DFT results

ZrTiSi₂O₈ (I-4m2, no. 119) was studied in HSEsol, where its mixing enthalpy with respect to I41/amd ZrSiO₄ and I41/amd TiSiO₄ equals 25.24 meV per atom. Within MS2, Ga₂TeS (C2/m, no. 12) (remark: doubtful: it includes the strain energy of another functional's geometry) is found to have a ΔHf of -0.48 eV per atom. Within PET-OMat-S (machine-learned potential), TiNi₆Si₄ (P-6m2, no. 187) is found to have a ΔHf of -0.60 eV per atom. Within TM, ZrGaGe₂ (I4/mmm, no. 139) is found to have a mean atomic volume of 17.2 Å³ per atom. Rb₂K₃NaO₂Te (Pmm2, no. 25) was studied in r2SCAN+D4 (remark: doubtful), where its average high-frequency dielectric constant equals 3.318 and its orientationally averaged refractive index in the long-wavelength limit equals 1.822. CaZr2Ag2 (I4/mmm) (on the lattice of CaZr2Pt2) was studied in DFT (LDA), where its density of electronic states g(E) within roughly 0.2 eV on either side of the Fermi level equals 1.310 states/eV per atom. Ga₃Al₂P₃Sb₂ (Imm2, no. 44) (-2% (001) biaxial strain) was studied in DFT-r2SCAN, where its strain energy per atom equals 7.363 meV per atom and its direction-averaged in-plane stress σip (positive for tension) equals -2.576 GPa. Within DFT-HSE06, Pt₂CuAl (Pmmm, no. 47) is found to have a mean atomic volume of 13.8 Å³ per atom.